Simulation summary

Compound & System & Method & Remark & Result \\
\hline
bromine-modified NiSi(010) (initially bare, 0.9 adsorbed Br/nm², Pnma indexing with b as the smallest lattice constant) & reaction Br(g) → Br(surface), simulation cell with a 1.13 nm² cross-section parallel to the surface & RPBE//r²SCAN+rVV10 & not checked against measurements; the starting surface has a lower form & avg. reaction energy, zero to current coverage -2.81 eV \\
Si(110):H with one H on every top-layer Si atom, after uptake of 3.2 HF per nm² & reaction HF(g) → HF(surface, split or whole), simulation cell with a 1.25 nm² cross-section parallel to the surface & RPBE//r²SCAN+rVV10 & r2SCAN+rVV10 missed its lab check on metals; a rebuilt layer, which a real surface needn't reach & avg. reaction energy, zero to current coverage -0.67 eV; avg. reaction energy, initial coverage 2.4 nm⁻², final coverage as stated -0.70 eV \\